Simulation summary

compound  space group  case  functional  remark  net magnetization [Bohr magnetons per atom]  observed
GdH3O3  P63/m  (0001) surface, 9.1 Å film  DFT (PBE)  -  1.0  -
FeCoNi  -  (001) thin film, about 12 Å thick (on the ordered crystal's own axes), with Ru for the outermost Fe  BLYP  -  1.4  -
FeCoO₄  No. 10  -  r2SCAN+rVV10  -  0.5  -
FeSe (iron(II) selenide)  No. 194  (10-10) face, 6.4 Å film  DFT (PBEsol)  -  0.9  -
NaMnSb(100)  No. 129  8.7 Å film  DFT (PBEsol)  not the ground state  1.1  -
CoAs  Pnma  (010) surface, 5.2 Å film  DFT (PBE)  -  0.2  -
LiGdAg₂  No. 123  -  DFT (PBEsol)  -  1.8  -
YFeNi₂Pt₂  No. 38  -  DFT (PBEsol)  -  0.6  -
L10 NiPt  P4/mmm  (110) surface, 3.8 Å film  DFT-LDA  -  0.5  -
Fe₃Co₂Pt(110)  No. 123  5.9 Å film  DFT-LDA  -  2.1  -
MnCoPdNi(110)  No. 25  8.6 Å film  AM05  -  1.6  -
CrTiHfN₃  No. 107  -  DFT (PBEsol)  -  0.4  -
Mg₃Au  -  (0001) thin film, about 8 Å thick, with Mn for the outermost Mg  DFT (PBE)  -  1.1  -
MnFe₂Ni₉(0001)  No. 164  12.1 Å film  DFT (PBEsol)  -  1.2  -
RhCo(10-11)  No. 166  4.5 Å film  DFT (PBEsol)  -  1.2  -
hcp Ni  P63/mmc  -  WC  -  0.6  Ni (Fm-3m): saturation moment per atom 0.604 μB (extrapolated to 0 K)
Rh₃CuPd₂  No. 189  -  DFT-LDA  -  0.2  -
GaFe₃O₆  No. 146  -  SCAN  -  1.4  -
CrFeTe₂  No. 164  -  DFT (PBE)  -  1.0  -
SrPbRuFeO₆  No. 216  -  AM05  -  0.6  -
Ta₃CrTe₈  -  ultrathin sheet  PW91  not the ground state  0.2  -
NiPtMn2  I4/mmm  -  WC  not the ground state  2.2  -
Heusler Co₂MnSi(110)  No. 225  3.9 Å film  DFT (PBE)  -  1.1  -
CrFeRh₂  No. 47  -  DFT-LDA  doubtful  0.5  -